DFT results

La4Pt2Au [I41/amd]
functional: r2SCAN
⟨V$_{Bader}$⟩(La): 26.0 Å³
⟨V$_{Bader}$⟩(Pt): 35.2 Å³
⟨V$_{Bader}$⟩(Au): 41.1 Å³

Sr$_{2}$Pd$_{3}$CuGe$_{4}$ [P$\bar{4}$m2]
functional: r2SCAN
⟨V$_{Bader}$⟩(Sr): 18.2 Å³
⟨V$_{Bader}$⟩(Pd): 20.7 Å³
⟨V$_{Bader}$⟩(Cu): 15.8 Å³
⟨V$_{Bader}$⟩(Ge): 20.4 Å³